Calculated properties

| Formula | System | Functional | Remark | Average bond length for the stretching mode [Å] |
|---|---|---|---|---|
| hydroxylated α-cristobalite SiO₂(101) (single silanols, 4.9 OH/nm²) | band of the N-H stretch of NH bonded to Mo and N (mixed with the symmetric N-H stretch of weakly hydrogen-bonded NH2 bonded to N; one mode per cell) at the reacting site after the step O-MoCl4* + N2H4 → O-MoCl3(NHNH2)* + HCl (earlier: MoCl5 binds at O-H and loses Cl as HCl), supercell cross-section 1.6 nm² | DFT (PBEsol) | the product may have lower forms | 1.032 |